Simulation summary

| Compound | Symmetry | Theory | Result |
|---|---|---|---|
| TlAuNpS3 | Cmcm | r2SCAN | E_form -1.12 eV atom⁻¹ |
| LiLaCl4 | I41/a, No. 88 | r2SCAN+rVV10 | La quadrupolar coupling constant CQ (absolute value) 12.3 MHz; highest nuclear quadrupole resonance frequency of lanthanum 2.63 MHz; Cl-site Vzz -5.12 ×10²¹ V/m²; EFG asymmetry parameter η at the Cl site 0.17; Cl quadrupolar coupling constant CQ (absolute value) 10.1 MHz; highest nuclear quadrupole resonance frequency of chlorine 5.08 MHz |